a-Si3N4 with 4.3 NH2/nm² and 4.3 NH/nm², methoxytrimethylsilane adsorbed, 1.16 nm² of surface per supercell by ωB97M-V//r2SCAN+rVV10 (remark: not checked against measurements; one patch of a glass that a learned potential made; the slab has a lower form) => molecular adsorption energy (negative if bound) -0.80 eV
clean (10-10)-oriented AlN surface, C atom (bonded to H, O and 2 C) of intact adsorbed iPrOH, at a coverage of 1.08/nm² by r2SCAN ΔSCF on r2SCAN+rVV10 geometries (remark: not checked against measurements; at best metastable, as a reacted form is lower) => core-level C 1s binding-energy shift (relative to C bonded to H, O and 2 C in gaseous iPrOH) 0.04 eV, initial-state part of the C 1s shift (relative to C bonded to H, O and 2 C in gaseous iPrOH) 1.47 eV, final-state (screening) part of the C 1s shift (relative to C bonded to H, O and 2 C in gaseous iPrOH) -1.43 eV